DFT results

reaction Ru(C6H6)(chd)* → Ru(C6H6)* + chd* on Ru(0001) precovered with 7.5 CO per nm², 1.59 nm² cell, chd: 1,3-cyclohexadiene | optB88-vdW//rev-vdW-DF2 (remark: the same calculation in rev-vdW-DF2 missed its lab check on clean surfaces' barriers; the barrier may be too high, as the path starts above the reactants' lowest state; the path may rise further; any barrier to entering the layer is left out; only an estimate, as no saddle converged) | transition-state energy referenced to the vapour-phase reactant: 0.40 eV
the reaction BH3* → BH2* + H* on Rh(111) precovered with 2.5 Me-amd per nm², 1.57 nm² cell, Me-amd: N,N'-dimethylacetamidinate | RPBE//rev-vdW-DF2 (remark: any barrier to entering the layer is left out) | transition-state energy referenced to the vapour-phase reactant: -1.71 eV